DFT results

crystal & space group & system & method & result \\
\hline
Sr$_{2}$TiRuO$_{6}$ & Fm$\bar{3}$m, #225 & neutral Sr vacancy defect, 40-atom cell & r²SCAN & DOS near E$_{F}$ (about ±0.4 eV) 0.142 states/eV per atom; spin polarization near the Fermi level -90.23 %; cell spin magnetic moment 10 Bohr magnetons; highest spin magnetic moment among all atomic sites 1.488 Bohr magnetons \\
La$_{2}$InGe$_{2}$ & P4/mbm, #127 & Zr incorporated on the La sublattice, 6.25% Zr & HSE06 & DOS near E$_{F}$ (about ±0.4 eV) 0.372 states/eV per atom \\
Mg$_{2}$Au$_{9}$Ag & P4/mmm, #123 & neutral Ag vacancy defect, 48-atom cell & LDA & DOS near E$_{F}$ (about ±0.4 eV) 0.292 states/eV per atom \\
Cu$_{3}$AsS$_{4}$ & P$\bar{4}$3m, #215 & P incorporated on the As sublattice, 1 in 4 & PBEsol & DOS near E$_{F}$ (about ±0.4 eV) 0.390 states/eV per atom \\